Q: What does r2SCAN give for BaSrAu3Ge4As [Pmm2]?
A: The density of states within about 0.2 eV of the Fermi level is 0.366 states/eV per atom.

Task: estimate the HSE06 result for HgSnSeTe [Amm2].
Answer: density of states within about 0.2 eV of the Fermi level 0.353 states/eV per atom and mean Fermi velocity 10.33 10⁵ m/s

Q: What does vdW-DF-C09 give for LaPtGa2 [Cmcm]?
A: The density of states within about 0.2 eV of the Fermi level is 0.652 states/eV per atom.

Task: estimate the PBEsol result for Ca5Ga4Sn [P4/mmm].
Answer: density of states within about 0.2 eV of the Fermi level 0.423 states/eV per atom

Task: estimate the r2SCAN result for ScCr4C4 [I4/m].
Answer: density of states within about 0.2 eV of the Fermi level 0.745 states/eV per atom

Task: estimate the M11-L result for Pd2Te [P63/mmc].
Answer: density of states within about 0.2 eV of the Fermi level 0.617 states/eV per atom

Q: What does HSE06 give for Au2LiSb [P4/mmm]?
A: The density of states within about 0.2 eV of the Fermi level is 0.303 states/eV per atom and the mean Fermi velocity is 9.256 10⁵ m/s.

Task: estimate the LDA result for FeCo3N [Pm-3m] (-1.2% uniaxial strain along [110]).
Answer: density of states within about 0.2 eV of the Fermi level 0.875 states/eV per atom, spin polarisation near the Fermi level -64.79 % and largest spin moment on one atom 2.983 μB

Task: estimate the vdW-DF-cx result for ordered Cd0.5Zn0.5 [Pm-3m].
Answer: density of states within about 0.2 eV of the Fermi level 0.360 states/eV per atom

Task: estimate the PBEsol result for ordered W0.5Mo0.5Ge0.5Si1.5 [P4mm] (+2.25% (001) biaxial strain, out-of-plane dimension fixed).
Answer: density of states within about 0.2 eV of the Fermi level 0.105 states/eV per atom, energy relative to the unstrained cell 21.45 meV/atom and mean in-plane stress, positive in tension 10.66 GPa

Task: estimate the HSE06 result for BaPt2B2 [I4/mmm].
Answer: density of states within about 0.2 eV of the Fermi level 0.196 states/eV per atom

Q: What does LDA (VWN)+SOC give for Sc3Ir2Zn [P4/mmm] (at the lattice parameters of Sc3Co2Zn)?
A: The density of states within about 0.2 eV of the Fermi level is 0.388 states/eV per atom.